Calculated properties

BaPd2Cd (Pmmn, No. 59); v2-sregTM; N(E) within ~0.4 eV of E_F 0.410 states/eV per atom
CsNa2Bi (R-3m), neutral Bi-on-Na antisite, 32-atom cell; r²SCAN; average nearest-neighbor outward relaxation at the defect site -0.056 angstrom; maximum host-atom displacement Δr_max 0.383 angstrom